Simulation summary

- amorphous SiBCN with 8% H (modelled as Si28B24N54C8H10), reaction B-C + H2O → B-OH + H-C of one molecule with one B-C bond, at one 1.42 Å bond picked for a low transition state, with the attacked B bonded to 1 N and 1 C, and the leaving C to 1 B and 2 Si at angles of 117° and 125° to the bond, in the product: r2SCAN+rVV10 (remark: the glass is a bond-switching model; the molecule splits at another bond first; the attacked bond doesn't fully break) net Bader charge of the boron atom under attack 2.23 e, atoms-in-molecules (AIM) net charge of the leaving carbon -2.07 e, atoms-in-molecules (AIM) net charge of the molecule's oxygen -1.44 e, Bader charge on the transferred H atom 0.07 e
- borophosphosilicate glass (Si28B6P4O75, B:P:Si = 3:2:14), reaction B-O + HCl → B-Cl + H-O of one molecule with one B-O bond, at one 1.36 Å bond picked as typical, with the attacked B bonded to 3 O, and the leaving O to 1 B and 1 Si at an angle of 137° to the bond, before the molecule comes: r2SCAN+rVV10 (remark: the glass is a bond-switching model) net Bader charge of the boron atom under attack 2.44 e, atoms-in-molecules (AIM) net charge of the leaving oxygen -1.62 e
- sp²-hybridized amorphous BN, reaction B-N + HF → B-F + H-N of one molecule with one B-N bond, reactant geometry, molecule beside one B–N bond (1.48 Å) picked for low saddle-point energy, attacked B bound to 3 N, leaving N shared by 3 B, angles of 102° and 143° with this bond: r2SCAN+rVV10 (remark: the glass is a bond-switching model) net Bader charge of the boron atom under attack 2.29 e, atoms-in-molecules (AIM) net charge of the leaving nitrogen -2.24 e, atoms-in-molecules (AIM) net charge of the molecule's fluorine -0.80 e, Bader charge on the transferred H atom 0.72 e
- B-doped silica glass with B/Si = 4/15 (simulated as Si30B8O72), reaction B-O + NH3 → B-NH2 + H-O of one molecule with one B-O bond, at one 1.37 Å bond picked for a low product, with the attacked B bonded to 3 O, and the leaving O to 2 B at an angle of 130° to the bond, in the product: r2SCAN+rVV10 (remark: the glass is a bond-switching model) net Bader charge of the boron atom under attack 2.38 e, atoms-in-molecules (AIM) net charge of the leaving oxygen -1.46 e, atoms-in-molecules (AIM) net charge of the molecule's nitrogen -1.64 e, Bader charge on the transferred H atom 0.65 e